[r2SCAN+rVV10] MnPt₂Cu₆ intermetallic (space group C2/m), (100) facet, 10.5 Å film (remark: not the ground state): magnetization M = 0.49 μB per atom
[GGA-PBEsol] CrFe₂Rh₃ intermetallic (space group Cmmm), (010) facet, 11.2 Å film (remark: doubtful): magnetization M = 1.11 μB per atom
[HSE] BaTiNiAs2 (space group I-4m2), (100) surface, 6.0 Å film: magnetization M = 0.13 μB per atom
[SOGGA] LaCo₂P₂ (lanthanum cobalt phosphide) (space group P4/nmm), (100) facet, 4.0 Å film: magnetization M = 0.15 μB per atom
[HSE] MnNiGe (manganese nickel germanide) (space group Cmcm): magnetization M = 1.34 μB per atom
[GGA-PBEsol] ErNi2Ge2 (space group I4/mmm), (100) surface, 4.0 Å film: magnetization M = 0.48 μB per atom
[r²SCAN] ScFeCo₂Sb₂ (scandium iron cobalt antimonide) (space group Pmn2₁), (010) facet, 8.2 Å film: magnetization M = 0.79 μB per atom
[r²SCAN] HoPdBi intermetallic (space group F-43m), (110) facet, 4.7 Å film: magnetization M = 1.27 μB per atom
[HSE] CaMnIrO4 (space group P2/m): magnetization M = 0.57 μB per atom
[r²SCAN] La₂ZnCrO₆ (lanthanum zinc chromium oxide) (space group R-3), (11-20) facet, 8.3 Å film: magnetization M = 0.20 μB per atom
[WC] FeRh2Ge (space group I4/mmm): magnetization M = 0.95 μB per atom; vs experiment: FeRh2Ge (L21 type, tetragonally distorted, I4/mmm): saturation moment per atom = 0.547 μB (77 K, in 3 kOe field, may be unsaturated)
[PBEsol+SOC] YMn₆Ge₆ (yttrium manganese germanide) (space group P6/mmm), (10-11) facet, 3.9 Å film: magnetization M = 1.21 μB per atom